Task: estimate the MACE-MPA-0 (machine-learned potential) result for rhombohedral Ti₂Au₂C (No. 166) (remark: without LO-TO splitting).
Answer: highest-frequency Γ mode without LO–TO splitting 468 1/cm

Task: estimate the GAM result for orthorhombic PbZn₂Te₃ (No. 44).
Answer: hole eff. mass (directional harmonic avg.) 0.417 mₑ